[DFT-PBEsol] AlGa5N6 (space group #156), -0.5% [11-20] uniaxial strain: a-axis lattice constant = 3.170 Å, lattice parameter c = 15.48 Å, crystal density = 5.687 g/cm3, average distance from each atom to its closest neighbor = 1.928 Å, shortest N–X distance (X in the first shell) = 1.895 Å, maximum first-shell N–neighbour separation r_max = 1.958 Å
[DFT-PBEsol] Al3GaIn2P6 (space group #8), -1% [010] uniaxial strain: a-axis lattice constant = 20.63 Å, lattice parameter b = 3.920 Å, lattice parameter c = 6.886 Å, crystal density = 3.587 g/cm3, average distance from each atom to its closest neighbor = 2.384 Å, shortest Ga–X distance (X in the first shell) = 2.334 Å